ordered PbHf0.5Zr0.5O3 (space group P4mm), (2,2) superlattice by SevenNet-l3i5 (machine-learned potential) => formation energy -2.49 eV/atom
Ti3Al (space group P63/mmc) by LDA (remark: doubtful: it includes the strain energy of another functional's geometry) => formation energy -0.30 eV/atom [lab value: formation enthalpy -23.5 kcal/mol (298 K)]
MnCdPI (space group P3m1) by PBEsol (remark: doubtful: it includes the strain energy of another functional's geometry) => formation energy -0.09 eV/atom
NaBiSe2 (space group P3m1) by PBE => formation energy -0.61 eV/atom
Co2Ni2CuPd (space group P3m1), (1,1) superlattice by PBE => formation energy 0.08 eV/atom
LuScPBi (space group P2/m), 1 + 1 superlattice by PBEsol => formation energy -1.11 eV/atom
TiSnSi2Ge4 (space group P2221), 2 + 2 superlattice by LDA (remark: doubtful: it includes the strain energy of another functional's geometry) => formation energy 0.23 eV/atom
SrSeO3 (space group P21/m) by MACE-MPA-0 (machine-learned potential) => formation energy -2.06 eV/atom [lab value: SrSeO3 (phase not stated): formation enthalpy -1051.8 kJ/mol (298.15 K, reaction calorimetry)]